Computed values

Within r2SCAN, cubic TiMn₄Al (space group F4̄3m) is found to have a n(589 nm) of 3.492 and a n(193 nm) of 0.882. Within MACE-MPA-0 (machine-learned potential), monoclinic ScAsRu₂O₆ (space group C2/m) is found to have an average volume per atom of 11 Å³/atom. Ti3TaZn2C2 (space group P3m1) was studied in PBEsol, where its average volume per atom equals 14 Å³/atom. Within PBEsol+DMFT, rhombohedral KRhSe₂ (space group R3̄m) (uniaxial strain ∥ [0001]: -2%) is found to have a largest local d moment surviving at long times in the paramagnet of 0.006 μB and a max. instantaneous d moment of 1.167 μB. Within EAM (force field), trigonal Fe₃Ni₂ (space group P3̄m1) (remark: without LO-TO splitting) is found to have a highest optical phonon frequency at Γ of 293 cm-1. alpha-trilithium nitride ((0001) plane strained biaxially by +2.4%) was studied in PET-OMat-S (machine-learned potential), where its energy relative to the unstrained structure equals 5.968 meV atom⁻¹ and its half-trace of the in-plane stress tensor (compression negative) equals 3.437 GPa. dry ice (carbon dioxide) was studied in HSE06+D3, where its CBM effective mass equals 0.71 m_e. Within rev-vdW-DF2, triclinic C₅H₁₃N₃O₃ (space group P1̄) ((001) plane strained biaxially by -1%) is found to have a calculated band-gap energy of 3.7 eV.